Computed values

Within mBEEF, a neutral Li-on-Pt antisite defect in Li₂PtAl (F4̄3m) (supercell size: 64 atoms) is found to have a D(E) averaged from about 0.4 eV below to about 0.4 eV above EF of 0.338 states/eV per atom. Within r2SCAN, a neutral Se-on-Cd antisite defect (site 1 of 2) in Cd₃SnSe₄ (P4/mmm) (supercell size: 32 atoms) is found to have a D(E) averaged from about 0.4 eV below to about 0.4 eV above EF of 0.105 states/eV per atom.